Computed values

Compound  Symmetry  Case  Functional  Remark  Electron affinity [eV]
FeAlO(PO4)  P21/c  (001) surface, ending in O over half a plane of O and FeO2, from the bulk band edges  r2SCAN+U  -  3.2
monoclinic Pt2 S4 Sr1(010) surface  No. 11  top layer a half-occupied layer of PtS2, then SrPtS2, from the bulk band edges  DFT (r2SCAN)  -  4.5
monoclinic N2 Se3 Tb4(31-2) surface  No. 12  top layer N, then Tb4Se3, from the bulk band edges  DFT (r2SCAN)  4f levels left out  3.0
orthorhombic Ca1 S4 Y2(100) surface  No. 62  top layer a half-occupied layer of S, then a half-occupied layer of S, Y, Ca, Y, S, S, S, S, Y, Ca, Y and 2 S, from the bulk band edges  DFT (r2SCAN)  -  4.5
hexagonal Ca1 Mg2 O12 S3(11-20) surface  No. 176  top layer 2 O, then 2 O, S and 2 S, from the bulk band edges  DFT (r2SCAN)  -  2.9
orthorhombic Nb1 O5 V1(100) surface  No. 62  top layer O, then V, from the bulk band edges  hybrid DFT (HSE06)  -  6.1
tetragonal Ba1 Hf2 O6 Sr1(110) surface  No. 121  top layer BaSrO2, then O, from the bulk band edges  DFT (r2SCAN)  -  -0.3
cinnabar-type HgSe(11-20) surface  -  top layer Se, then 2 Hg, from the bulk band edges  hybrid DFT (HSE06)  -  4.7
In4GeS4  Pa-3  (100) surface, ending in S over 2 In, from the bulk band edges  DFT (r2SCAN)  -  4.6
tetragonal Ag1 Al5 Se8(001) surface  No. 111  top layer a half-occupied layer of Ag, then 2 Se, from the bulk band edges  r2SCAN+rVV10  -  3.5
monoclinic CoC2O4·2H2O(20-1) surface  No. 15  top layer CoC2O4, then 2 H, from the bulk band edges  r2SCAN+U+rVV10  -  2.9
cubic K2TeCl6  Fm-3m  (311) surface, ending in Cl (out of KCl3) over KCl2 (out of KCl3) and Te, from the bulk band edges  hybrid DFT (HSE06)  -  3.8
TiBr2  P-3m1  (10-11) surface, ending in Br over Ti, from the bulk band edges  r2SCAN+U+rVV10  -  3.7
monoclinic As3 Mg2 P1 Sn2(001) surface  No. 5  top layer a half-occupied layer of As, then Mg, from the bulk band edges  hybrid DFT (HSE06)  -  3.5
tetragonal Mg1 Ni1 O2(001) surface  No. 123  top layer MgO, then NiO, from the bulk band edges  hybrid DFT (HSE06)  -  0.7
antifluorite K2PtCl6(111) surface  No. 225  top layer KCl3, then Pt, from the bulk band edges  r2SCAN+rVV10  -  5.0